{"compound": "L21 ZrNi₂Ga(110)", "system": "film 10.7 angstroms in thickness", "method": "BEEF-vdW", "surface energy [J/m²]": 1.62}
{"compound": "TiPo(10-10)", "space_group": "P6₃/mmc, No. 194", "system": "film 12.9 angstroms in thickness", "method": "LDA (VWN)", "remark": "doubtful: it includes the strain energy of another functional's geometry", "surface energy [J/m²]": 0.56}
{"compound": "La-Co-Pd compound La₆Co₂Pd", "space_group": "P-31m, No. 162", "system": "(11-20) facet, film 10.4 angstroms in thickness", "method": "HSE06", "remark": "doubtful: it includes the strain energy of another functional's geometry", "surface energy [J/m²]": 0.78}
{"compound": "Ga₅AlP₄As₂(010)", "space_group": "Cm, No. 8", "system": "film 17.5 angstroms in thickness", "method": "PBEsol", "surface energy [J/m²]": 0.76}